- LaLuAl2O6 in P-3m1: PBE hole mass (harmonic mean over directions) 1.780 m_e
- cubic perovskite strontium stannate, under uniaxial strain of -1% in the [111] direction: PBE hole mass (harmonic mean over directions) 1.025 m_e, energy relative to the unstrained cell 0.966 meV/atom, uniaxial stress, positive in tension -2.063 GPa
- BaSrZr2O6 in No. 123, (001) plane strained biaxially by +0.75%: PBEsol (remark: doubtful) hole mass (harmonic mean over directions) 1.236 m_e
- cadmium silicon arsenide in No. 122, same cell size and shape as ZnSiAs2: PBEsol hole mass (harmonic mean over directions) 0.184 m_e
- Bi4Ti3O12 in C2/m, +0.8% biaxial strain in the (001) plane: PBE hole mass (harmonic mean over directions) 1.716 m_e, energy relative to the unstrained cell 0.671 meV/atom, mean in-plane stress, positive in tension 1.251 GPa
- Sc5InN6 in No. 10, (001) plane strained biaxially by +1.6%: WC hole mass (harmonic mean over directions) 0.416 m_e
- ZnSiN2 in R3m, at 15 GPa: MS2 hole mass (harmonic mean over directions) 0.674 m_e
- Sc4N3F3 in C2, +2% uniaxial strain along [100]: PBEsol hole mass (harmonic mean over directions) 2.066 m_e, energy relative to the unstrained cell 1.279 meV/atom, uniaxial stress, positive in tension 1.597 GPa